Calculated properties

The Ag_{Au} defect in L12 AuCu3 (Pm-3m) (1 out of 8) was studied in DFT (r2SCAN), where its lattice constant a equals 3.736 Å, its mean distance from the doped site to its 12 nearest neighbours equals 2.640 Å and its change in volume per atom equals -0.088 %.

The As_{Te} defect (next to 6 Pb) in PbSnSeTe (R-3m) (1 out of 8) was studied in DFT (r2SCAN), where its lattice constant a equals 4.401 Å, its lattice constant c equals 43.29 Å, its mean distance from the doped site to its 6 nearest neighbours equals 3.017 Å and its change in volume per atom equals -2.069 %.

P substituting for Te in Ti3S5Te (P3m1) (1 in 4) was studied in r²SCAN+D3(BJ), where its lattice constant a equals 3.430 Å, its lattice constant c equals 17.72 Å, its mean distance from the doped site to its 3 nearest neighbours equals 2.438 Å and its change in volume per atom equals -1.290 %.

P substituting for O (next to 2 Ir) in Y2Ir2O7 (Fd-3m) (1 in 28) was studied in DFT (r2SCAN), where its lattice constant a equals 10.25 Å, its mean distance from the doped site to its 2 nearest neighbours equals 2.102 Å and its change in volume per atom equals 2.672 %.